With r²SCAN, we obtain for Sr$_2$HfTiO$_6$ [Amm2, orthorhombic] (initial space group Amm2) (remark: doubtful) a min. NN distance for Ti of 1.856 Å.